r2SCAN+rVV10 gives Ta2NiTeSe4 (Cmcm, #63) a colour parameter L* of 68, an a* coordinate in CIELAB color space of -5, a yellowness (b*) of 3 and a CIELAB chroma of 6. r²SCAN predicts that Sc4Ni3Cu (P4/mmm, #123) has an E_f of -0.42 eV per atom.